| crystal | space group | method | result |
|---|---|---|---|
| cubic Ba$_{12}$Ag$_{6}$Al | Im-3, No. 204 | r2SCAN | number of electrons per f.u. not assigned to any atom 0.83 |
| cubic ordered Sr$_{0.5}$Ca$_{0.5}$Pd$_{2}$ | F-43m, No. 216 | r2SCAN | interband ε$_{2}$ at 3 eV 10; interband ε$_{2}$ at 5 eV 4.7 |